r2SCAN+rVV10 run on acetone adsorbed on amorphous SiO2 with 4.1 F per nm², coverage 0.69 × 10¹⁴ cm⁻², molecular state (remark: one small patch, and a learned potential made the glass; the surface is metastable, as it has a lower form; at best metastable, as a reacted form is lower in r2SCAN+rVV10) finished: adsorbate charge state from Bader charge analysis (net charge, electron gain negative) = 0.01 e, adsorption-induced vacuum level shift = -0.32 eV
transition-state theory on RPBE//r2SCAN+rVV10 run on Ge(110) with a single hydrogen atom chemisorbed on each first-layer germanium atom, etch step (*Ge)(*GeH)2GeH + HF(g) → (*Ge)(*GeH)GeHF + *GeH2 (HF breaking the Ge-Ge chain bond), A_cell = 1.36 nm² (remark: r2SCAN+rVV10 missed its lab check on barriers) finished: log10 reaction rate (s⁻¹ per free site, from gas, 1 Torr, 25 °C) = -29.8, log10 reaction rate (s⁻¹ per free site, from gas, 1 Torr, 250 °C) = -15.6, log10 reaction rate (s⁻¹ per free site, from gas, 1 Torr, 600 °C) = -7.9
r2SCAN+rVV10 on rescaled rev-vdW-DF2 geometries run on one Ti atom filling a single Ru vacancy in the uppermost plane of the Al/Ru-terminated RuAl (110) facet (remark: the same calculation in rev-vdW-DF2 missed its lab check on pure metals; the slab may have a lower magnetic state) finished: reaction energy ΔE for host + Ti(s) → Ti-substituted host + Ru(s) = -0.75 eV, segregation energy E_seg with respect to the same type of site at a depth of 4.2 Å (negative if this site is favoured) = -0.62 eV
harmonic transition-state theory on RPBE//rev-vdW-DF2 run on dissociation Al(C₂H₅)₂(acac)* → Al(C₂H₅)₂* + acac* on the Al/Ni-terminated NiAl(110) surface, acac: acetylacetonate (remark: DFT didn't follow the whole path) finished: log10 of the backward rate constant in site⁻¹ s⁻¹ at 300 °C and unit coverages = -2.8, log10 of the reactive sticking coefficient at 300 °C = -27.2
r2SCAN+rVV10 run on monoclinic Hf₀.₅Zr₀.₅O₂ (P21/c) alloyed with Ge at 6.25% of the metal sites, polar-phase (001) in-plane lattice, ε_∥ = -2%, this phase in its lowest-energy epitaxial orientation, single quasirandom Hf₁₅Zr₁₅Ge₂O₆₄ supercell finished: average Born effective charge of Ge = 4.46 e, average Born effective charge of Hf = 5.16 e, average Born effective charge of Zr = 5.26 e, average Born effective charge of O = -2.58 e
r2SCAN+rVV10 run on amorphous MoO3 with 4.1 OH per nm² (a model of molybdenum's native oxide), reaction [C2H3O2]* + Ru(tmm)(CO)3 → [C2H3O2]Ru(tmm)(CO)2* + CO (Ru(tmm)(CO)3 = tricarbonyl(trimethylenemethane)ruthenium) at a full inhibitor layer of acetic acid (bound by AcOH + OH* → C2H3O2* + H2O; 4.1 per nm²), less one molecule per cell,, 1.46 nm² cell (remark: an unconfirmed saddle; one patch of a glass that a learned potential made; the reference layer relaxed to a lower form) finished: transition-state Bader charge of the reacting O atom = -1.18 e, transition-state Bader charge of the reacting Ru atom = 0.88 e, transition-state Bader charge of the reacting C atom = 1.16 e
r2SCAN+rVV10 run on Y_Hf at the 180° domain wall on (010) in polar orthorhombic Hf₀.₅Zr₀.₅O₂ (space group Pca2_1), with the tetragonal pattern kept and the polar layers in register, cations ordered in planes that alternate along c, at -2% biaxial strain across the polar axis, charge -1, defect at (0, 0, 0) of the non-polar parent's cell, one defect per 53 Å² of wall, wall moving with oxygen staying in its cation tetrahedron (remark: not checked against measurements; the periodic cell distorts the wall's potential step; a lower state, in which the wall leaves or distant rows reverse, isn't counted; corrected for a drift in the clean cell's energy; uncorrected for its images' field, which can attract the wall) finished: E_a for the wall step through the defect, easier direction = 0.060 eV, E_b (wall step through the defect, harder direction) = 0.326 eV
ωB97X-D3(BJ) run on gaseous SiEtCl⁺, doublet, cation of: chloro(ethyl)silicon finished: center–ligand internuclear distance R(Si–C) = 1.872 Å, silicon–chlorine distance = 1.970 Å, θ(C–Si–Cl) = 118 °
r2SCAN-D4//ωB97X-D3(BJ) run on gas-phase reaction e + ClF₂ → ClF + F⁺ + 2e (remark: not checked against measurements) finished: 0 K thermochemical limit for the reaction = 18.82 eV
RPBE on r2SCAN+rVV10 geometries run on lone Ir atom on a free-standing 1H-MoS₂ sheet, one layer thick, with Re substituting for one Mo (remark: the same calculation in r2SCAN+rVV10 missed its lab check) finished: maximum binding energy over all sites, relative to the free atom (positive = bound) = 3.65 eV, E_TS (through-sheet penetration, free atom = 0) = 0.05 eV, energy relative to an adatom on the pristine sheet at its deepest site = -1.20 eV, energy difference between the penetration transition state and an adatom on the pristine sheet, positive if the transition state is higher = 2.49 eV
r2SCAN run on SiC in P63mc, interstitial Ni at the Si core of the basal 30° Shockley partial, 4H polytype, Burgers vector 1/3⟨1-100⟩, line along ⟨11-20⟩, glide plane (0001), core structure: glide set, with its core atoms paired along the line, one defect per 12.3 Å of line (remark: this method missed its lab check in Si) finished: E_b to the dislocation (E_b > 0 attractive), E_F at midgap, q_core = +1, q_bulk = 0 = 0.83 eV, defect–dislocation binding energy for q = +1, positive for attraction = 1.90 eV, defect–dislocation binding energy for q = 0, positive for attraction = 1.12 eV
PBE0-D3(BJ)//ωB97X-D3(BJ) run on gas-phase oxidative addition of NH₃ to CuI to form CuH(NH₂)I (remark: the same calculation in ωB97M-V missed its lab check on transition metals' reaction enthalpies; a species has a lower, rearranged form; a species is a high-lying triplet, not what would really form) finished: H(products) − H(reactants) at 298 K = 197.2 kJ mol⁻¹
harmonic transition-state theory on RPBE//rev-vdW-DF2 run on the reaction RuF2* + H* → RuF* + HF* on Ru(0001) (remark: a lower path, on which other bonds change too, may exist) finished: log10 of the site-normalized forward rate constant in s⁻¹ at unit coverages, 200 °C = 3.0, log10 of the site-normalized forward rate constant in s⁻¹ at unit coverages, 300 °C = 5.0, log10 of the site-normalized forward rate constant in s⁻¹ at unit coverages, 400 °C = 6.3
r2SCAN run on amorphous phase of In-Ga-Zn-O with 10:1:1 cation stoichiometry, O atom (bonded to 3 In and 1 Zn; 3.60 Å from the defect) at an O vacancy (charge 0; the missing O was bonded to 3 In; nearest metals In at 1.7 Å, In at 2.1 Å, In at 2.1 Å, In at 3.1 Å and In at 3.6 Å) (remark: such values missed their lab check; a learned potential made the glass) finished: NQCC C_Q for ¹⁷O = 3.76 MHz, asymmetry parameter η of the electric field gradient tensor = 0.34
r2SCAN run on Ni substituting for W at the Σ7 (321)[-111] symmetric tilt grain boundary in bcc W, one Ni atom per 0.38 nm² of GB area, tension normal to the GB at 0 K, lateral lattice parameters fixed, 60-site bicrystal, minimum width 5.5 Å, GB spacing 13 Å, strain relative to the length of the clean bicrystal finished: distance between the Ni-W neighbours that the load stretches most (at 0% strain) = 2.80 Å, centre-to-nearest-nucleus radius of the biggest void at 0% elongation = 2.0 Å
r2SCAN with a full core hole run on amorphous phase of In-Ga-Zn-O with 3:1:2 cation stoichiometry, O atom (neighbours Ga at 1.85 Å (which has 5 O), Zn at 1.97 Å (4 O), Zn at 2.02 Å (4 O), In at 2.25 Å (4 O); 2.87 Å from the defect) at an O vacancy (charge 0; the missing O was bonded to 2 In and 1 Ga; nearest metals In at 1.5 Å, In at 1.6 Å, Ga at 2.9 Å, Ga at 3.1 Å and In at 3.4 Å) (remark: such values missed their lab check; a learned potential made the glass; it may ionize in a larger cell; includes a lasting rearrangement of the glass) finished: O K-edge onset energy relative to that of the same atom in the defect-free cell = -0.72 eV, O K-edge NEXAFS centroid shift referenced to the same atom without the defect = -0.02 eV
r2SCAN ΔSCF on r2SCAN+rVV10 geometries run on structurally distorted (100)-oriented cubic TaN with a bare surface, B atom (in B2H6; bonded to 3 H, and to N and Ta of the surface) of reacted B2H6 (rearranged), at a coverage of 0.65/nm² (remark: its lab check passed, but had no case like this; the thin slab distorts; the surface is metastable, as it has a lower form; the slab is probably too thin, so it may be 0.4 eV off; other products may be lower) finished: Fermi-referenced B 1s XPS binding energy calibrated to a single measured peak = 190.73 eV
HSE06 on r2SCAN geometries run on In₂O₃ in the amorphous state, O atom (bonded to 4 In; 2.66 Å from the defect) at an O vacancy holding one H (charge +1; as H on metal; the missing O was bonded to 3 In; nearest metals In at 2.3 Å, In at 2.7 Å, In at 2.8 Å, In at 2.8 Å and In at 3.6 Å) (remark: such values missed their lab check; a learned potential made the glass) finished: NQCC C_Q for ¹⁷O = 2.38 MHz
PBEsol on r2SCAN+rVV10 geometries run on (001) rs-MgO/rs-BeO SL, 1:1 cation-layer sequence, relaxed to zero stress, P21, a_pc ≤ b_pc (remark: not checked against measurements; the rock-salt cell is probably only metastable) finished: site-averaged aa component of the Mg Born effective charge tensor = 2.00 e, bb component of the Born effective charge tensor averaged over Mg sites = 2.02 e, average Born effective charge of Mg along the c axis = 1.94 e, site-averaged aa component of the Be Born effective charge tensor = 1.84 e, bb component of the Born effective charge tensor averaged over Be sites = 1.51 e, average Born effective charge of Be along the c axis = 1.83 e
LAK + Boltzmann transport with a constant mean free path run on PdSbTe in P2₁3, No. 198, geometry optimized at the r²SCAN level (remark: the same calculation in r2SCAN missed its lab check; the mean Hall coefficient's sign depends on the scattering that is assumed) finished: ordinary Hall coefficient R_0 in the weak-field limit at 295 K (negative for electron-like carriers) = 1.06 ×10⁻¹⁰ m³/C
r2SCAN run on underdense amorphous InGaZnO₄ of density 4.75 g/cm³, In atom (bonded to 5 O; 3.67 Å from the defect) at interstitial H (charge -1; as a hydroxyl; nearest metals Zn at 2.5 Å, In at 2.9 Å, Ga at 3.3 Å, Ga at 3.4 Å and Zn at 3.6 Å) (remark: not checked against measurements; a learned potential made the glass; it may ionize in a larger cell; metals trap two of the electrons, and in HSE06 such forms are almost never as stable as charge +1; without the cell's charged background, about 0.2 eV higher per unit of positive charge; with the core hole its sign may differ) finished: In 1s binding energy shift in the initial-state approximation, relative to the In mean in the pristine film = 0.06 eV, In 1s BE shift (initial state only, same atom, defective minus pristine) = -0.08 eV
ωB97M-V//ωB97X-D3(BJ) run on the gas-phase dissociative ionization e⁻ + Ge(NMe2)4 → Ge(NMe2)3 + NMe2⁺ + 2 e⁻ (remark: not checked against measurements; a ground state's spin is unsure; the ion is taken intact, though it has a lower isomer) finished: 0 K thermochemical limit for the reaction = 11.95 eV
PBEsol on rescaled r2SCAN geometries run on NiSi in Pnma, No. 62, isolated 0.84 nm thick (001) slab, 12 atomic planes, both sides ending in Si 0.59 Å above the adjacent Ni plane as cut, ordered H overlayer adsorbed on the upper side at 5.9 atoms nm⁻², current in the [100] direction at 300 K (remark: not checked against measurements) finished: ballistic electrical conductance per unit width with a rigid -0.2 eV shift of the Fermi level = 3.93 G₀/nm, ballistic electrical conductance per unit width with a rigid -0.1 eV shift of the Fermi level = 4.53 G₀/nm, ballistic electrical conductance per unit width with a rigid +0.1 eV shift of the Fermi level = 3.39 G₀/nm, ballistic electrical conductance per unit width with a rigid +0.2 eV shift of the Fermi level = 3.44 G₀/nm
transition-state theory on r2SCAN+rVV10 run on isolated Mo adatom on 1 ML pseudomorphic W/Mo(110) (remark: not checked against measurements; the added element's arrangement is assumed) finished: jump rate per path along the easiest diffusion direction at 25 °C = 0.18 s⁻¹, jump rate per path along the easiest diffusion direction at 100 °C = 75 s⁻¹, jump rate per path along the easiest diffusion direction at 250 °C = 73000 s⁻¹, jump rate per path along the easiest diffusion direction at 400 °C = 3.3e+06 s⁻¹
optB88-vdW//rev-vdW-DF2 run on SiFI adsorbate on the silicon-terminated (112) face of tetragonal-phase WSi₂ (remark: the same calculation in rev-vdW-DF2 missed its lab check) finished: E_f (vs. HF(g), SiH₄(g), HI(g), H₂(g)) = -2.75 eV
ωB97X-D3(BJ) run on gaseous ZrCpF, name: (cyclopentadienyl)fluorozirconium finished: min. Zr-C distance (centre to ligand) = 2.432 Å, longest center-to-ligand Zr–C distance = 2.532 Å, zirconium–fluorine distance = 1.956 Å, angle at Zr between the Cp ring center and F = 173 °
HSE06 on r2SCAN geometries run on Ge (Fd-3m) with Sb on 1.56% of the Ge sites (6.8×10²⁰ cm⁻³), periodic array of neutral dopants, at the undoped r2SCAN lattice, no spin-orbit coupling, conduction band edge taken at L (remark: this method missed its lab check; the band edge that is followed isn't the host's outermost in this method) finished: computed dopant-induced band-gap change ΔE_g between host-derived band edges = -0.021 eV
transition-state theory on r2SCAN+rVV10 run on Al₂O₃ in the amorphous state, reaction Al-O + H2S → Al-SH + H-O of one molecule with one Al-O bond, for cleavage of one 1.88 Å bond chosen for its low transition- and final-state energies, with attack on Al bound to 5 O and the leaving O bridging 3 Al at 94° and 131° to the cleaved bond (remark: not checked against measurements; a learned potential made the glass; other bonds change too; the search is unsure in glasses with a metal; the attacked bond doesn't fully break; a higher saddle may lie on the way; no tunnelling or back reaction) finished: intrinsic rate constant at 400 °C with the molecule in place at the bond (log10 of the value in s⁻¹) = 11.2, base-10 logarithm of the per-bond reaction rate in s⁻¹ under equilibrium with the gas phase (p = 1 bar, T = 400 °C) = -1.8, intrinsic rate constant at 900 °C with the molecule in place at the bond (log10 of the value in s⁻¹) = 12.0, base-10 logarithm of the per-bond reaction rate in s⁻¹ under equilibrium with the gas phase (p = 1 bar, T = 900 °C) = 1.0
RPBE on r2SCAN geometries run on RuGa in Pm-3m, No. 221, APB on (110), displacement vector 1/2[1-11], after lateral displacement from the ideal structure (remark: the same calculation in r2SCAN missed its lab check) finished: fault energy per unit area = 271 mJ/m²
harmonic transition-state theory on RPBE//rev-vdW-DF2 run on N₂* dissociation into 2 N* on the Co/Si-terminated CoSi₂(110) surface (remark: a much lower path may exist) finished: log₁₀ of the forward rate constant k_f (s⁻¹) at 200 °C = -12.1, log₁₀ of the forward rate constant k_f (s⁻¹) at 300 °C = -8.0, log₁₀ of the forward rate constant k_f (s⁻¹) at 400 °C = -5.1, log10 of the backward rate constant in site⁻¹ s⁻¹ at 300 °C and unit coverages = -2.5, log10 of the reactive sticking coefficient at 300 °C = -21.2
CCSD(T)//ωB97X-D3(BJ) run on gaseous Zr(NEt2), name: (diethylamido)zirconium (remark: not checked against measurements) finished: vertical detachment energy of the anion = 0.49 eV
PBEsol on HSE06 geometries run on AlN, nitrogen-site oxygen next to a vacancy on the nitrogen sublattice, charge -1, spin 1/2, about Cs symmetry, nucleus: Al with 4 N at 1.86 to 1.90 Å, 5.2 Å from the atom with the most spin, mean of 2 alike (remark: the isotropic part lacks core polarization) finished: ²⁷Al isotropic hyperfine coupling constant = 29.2 MHz, ²⁷Al anisotropic hyperfine constant b (A∥ = a + 2b) = 1.69 MHz